We ran r2SCAN meta-GGA on GaAl3PSb3 (Pm) and found that its hole mass (harmonic mean over directions) is 0.232 m_e.

When Sb_Te in manganese telluride (P63/mmc) (1 in 16) is calculated with DFT-LDA, the density of states within about 0.4 eV of the Fermi level is 1.228 states/eV per atom and the spin polarisation near the Fermi level is -31.45 %.

When ullmannite-type PdSbTe (001) (10.0 Å film) is calculated with optB86b-vdW, the calculated band gap is 0.00 eV. As measured, bulk PdSbTe (cobaltite type) has a band gap of 0 eV (a metal, no gap).

We ran rev-vdW-DF2 on SnPbO2 (P21/m) and found that its lattice constant a is 4.976 Å, its lattice constant b is 3.969 Å, its lattice constant c is 7.797 Å, its density is 7.720 g/cm³, its mean distance to the nearest neighbour is 2.229 Å and its β of the conventional cell is 91.16 °.